DFT results

According to r2SCAN, AgCuCoSn (space group Pmmm, no. 47) has a length of lattice vector a of 3.504 Å, a b of 3.960 Å, a lattice constant c of 4.253 Å, a density ρ of 9.820 g/cc, a mean nearest-neighbour distance of 2.644 Å and a shortest Cu–X distance (X in the first shell) of 2.644 Å.
According to rev-vdW-DF2, TaW3Se8 (space group Pmm2, no. 25) has a V/N of 20.9 Å³ per atom.